Simulation summary

P hopping along O-Si⁴⁺-O in amorphous SiO2, model A (around 100: Si-O-Si 144° and 140°) by HSE06 (VASP, on relaxed structures, arrangements: 3) => formation energy referenced to the atom in crystalline Si 3.85 eV
atom of gallium migrating along Si(0)–Si(II)–O at the model A (001) Si–SiO2 interface (entry 57, 2.32 Å Si–Si bond, 148° Si–O–Si angle) by r²SCAN (CP2K, relaxed, mesh: 1, repeats: 2x2x1, spin orbit: False) => formation energy referenced to the atom in crystalline Si 2.93 eV
Si migration along O-Si⁴⁺-O in amorphous SiO2 (model A, around site 40, Si-O-Si angles 128° and 128°) by HSE06 (VASP, on a learned potential's structure) => formation energy referenced to the atom in crystalline Si 8.97 eV
S migration along the O–Si⁴⁺–O path in a-SiO2 containing an oxygen vacancy (around site 128, Si–O–Si angles 166° and 131°) by HSE06 => formation energy referenced to the atom in crystalline Si 0.08 eV, ΔE of the hop -0.270 eV, activation energy for migration 2.11 eV
Ge jump along Si(0)-Si(II)-O in model D of the Si(110)–SiO2 interface strained by -0.1% (entry no. 25, Si-Si distance 2.35 Å, Si-O-Si angle 134°) by HSE06 (CP2K, on a learned potential's structure, mesh: 2) => formation energy referenced to the atom in crystalline Si 2.26 eV
O hopping along Si²⁺-O-Si⁴⁺ at a Si(001)/SiO2 interface, model B (across 16: Si-O-Si 145°) by HSE06 => formation energy referenced to the atom in crystalline Si 4.40 eV, ΔE of the hop 0.000 eV, activation energy for migration 0.85 eV